First-principles data

formula	space group	case	theory	remark	result
Ta2TiSi2C5	P3m1	-4.5% biaxial strain in the (11-20) plane, other dimensions held	PBEsol	-	frequency of the lowest Γ-point optical mode (negative values denote imaginary frequencies) 32.77 cm⁻¹
Bi2 O2 Te1	No. 139	+1% uniaxial strain along [001]	r2SCAN	-	volume per atom 20.5 Å³/atom
V3Mo	P4/mmm	-	HSE06	-	formation energy -0.06 eV per atom
Be4 Cs1 P3	No. 123	+2% uniaxial strain along [100], other dimensions held	r2SCAN	-	mean nearest-neighbour (NN) spacing 2.371 Å; minimum first-shell coordination distance d_min of Be 2.160 Å; largest Be–ligand distance in the first coordination shell 2.809 Å
C3 Mo1 N1 Ti3	No. 38	-	PBEsol	-	bulk modulus B 297 GPa
Mo1 Nb2 O8	No. 1	-	SevenNet-l3i5 (machine-learned potential)	without LO-TO splitting	highest-frequency Γ mode without LO–TO splitting 870 cm⁻¹
Cu1 In1 Te2	No. 160	-	LDA	-	density of states within about 0.2 eV of the Fermi energy 0.149 states/eV per atom
F6 Li1 Mo1 Rb2	No. 225	-	HISS	-	volume per atom 14.6 Å³/atom
alpha-ThSi2-type LaSi2	I41/amd	-	HSE06	-	volume per atom 21.7 Å³/atom
MgCd2O3	P-3m1	-	PBEsol	-	isotropic shear modulus μ (Hill approximation) 61.86 GPa; VRH Young's modulus 162.8 GPa; second-order elastic constant C11 225.2 GPa; second-order elastic constant C12 101.1 GPa; second-order elastic constant C13 105.9 GPa
Cd2 O1 Te3 Zn2	No. 5	-	HSE06	-	calculated smallest direct gap 0.860 eV
MoSi2-type Au2Al	No. 139	-	LDA	-	density of states within about 0.2 eV of the Fermi energy 0.233 states/eV per atom; average band velocity magnitude at E_F 11.63 10⁵ m/s